Formula; Case; Method; Remark; Result
H-terminated Si(100)-(2×1) (one H per dimer atom); "band of the antisymmetric C-H stretch of CH3 bonded to N (the lower in wavenumber of 2 such; 2 modes per cell) at the reacting site after the step Si-H* + Mo(NtBu)2(NMe2)2 → Si-Mo(NtBu)2(NMe2)* + HNMe2, computational cell 1.2 nm² in area"; r2SCAN+rVV10; the product may have lower forms; "average bond length for the stretching mode 1.099 Å; Cartesian harmonic force constant k coupling the two atoms along their bond 28.1 eV/Å²"
β-Si3N4(0001) covered with NH2 (6.0 nm⁻²) and NH (6.0 nm⁻²); "band of the C-C stretch of CH bonded to two C (mixed with the Si-C stretch of C bonded to two C and Si; bend of CH bonded to two C; the 3rd highest in wavenumber of 3 such; one mode per cell) at the reacting site after the step N-H* + SiPh(OMe)3 → N-SiPh(OMe)2* + MeOH, computational cell 1.5 nm² in area"; r2SCAN+rVV10; the product may have lower forms; "average bond length for the stretching mode 1.398 Å; Cartesian harmonic force constant k coupling the two atoms along their bond 30.8 eV/Å²; proportion of the band due to the named motion 35 %"
alpha-cristobalite SiO2 (101) surface carrying 4.9 × 10¹⁴ single silanols/cm²; "band of the C-C stretch of CH bonded to two C and Hf (mixed with the bend of CH bonded to two C and Hf; C-C stretch of CH3 bonded to C; the higher in wavenumber of 2 such; one mode per cell) at the reacting site after the step O-H* + Hf(MeCp)2Me(OMe) → O-Hf(MeCp)Me(OMe)* + MeCpH, computational cell 1.6 nm² in area"; PBEsol; the product may have lower forms; average bond length for the stretching mode 1.420 Å
bare Ru(0001); "band of the Si-F stretch of F bonded to Si (the higher in wavenumber of 2 such; one mode per cell) at the reacting site before the step F* + SiF3* → SiF4 (earlier: SiF4 dissociates at its bond to F), 1.0 nm² cell"; rev-vdW-DF2; -; average bond length for the stretching mode 1.602 Å
amorphous InGaZnO4 with 6.9 OH per nm²; "band of the W-O stretch of O bonded to Ga and W (mixed with the Ga-O stretch of O bonded to Ga and W; one mode per cell) at the reacting site before the step O-WF5* + H2O → O-WF4(OH)* + HF (earlier: WF6 binds at O-H and loses F as HF), 1.2 nm² cell"; PBEsol; one small patch, and a learned potential made the glass; average bond length for the stretching mode 1.802 Å
clean Ir(111); band of the Ir-F stretch of F bonded to Ir (one mode per cell) at the reacting site after the step MoF6 → MoF5* + F*, computational cell 1.0 nm² in area; PBEsol; the product may have lower forms; average bond length for the stretching mode 1.940 Å
bare Mo(110); "band of the symmetric Mo-C stretch of C bonded to three Mo, O and Ru (mixed with the skeletal bend at C bonded to three Mo, O and Ru; symmetric Ru-C stretch of C bonded to three Mo, O and Ru; the higher in wavenumber of 2 such; one mode per cell) at the reacting site after the step Ru(dmbd)(CO)3 → Ru(dmbd)(CO)2* + CO* (dmbd = 2,3-dimethylbutadiene), 1.1 nm² cell"; PBEsol; the product may have lower forms; average bond length for the stretching mode 2.196 Å